Calculations on the aqueous oxidation of the Si-H bond of Si(OH)-H on an edge of a ten-atom cage cut from silicon and capped with H, as on a (100) face (a cluster model of silicon) by peracetic acid with HF (3 further explicit waters, etchant at 1 mol/L, its parts already together, multistep oxidation) with ωB97M-V/SMD//B3LYP-D4 (remark: this method missed its lab check) yield a reactant-complex free energy at 25 °C, referenced to the free reactants of 22.8 kJ mol⁻¹, a G(TS1) − ΣG(isolated reactants) at 25 °C (Si–O bond formation and 2 H transfers) of 49.0 kJ mol⁻¹, a free energy of the adduct intermediate relative to the isolated reactants at 25 °C of 30.7 kJ mol⁻¹, a relative Gibbs free energy of transition state 2 vs. separated reactants, H–O bond forming, Si–H and O–O bonds breaking and 4 H transfers, at 25 °C of 100.2 kJ mol⁻¹ and a free energy of the product complex with respect to the isolated reactants at 25 °C of -436.5 kJ mol⁻¹.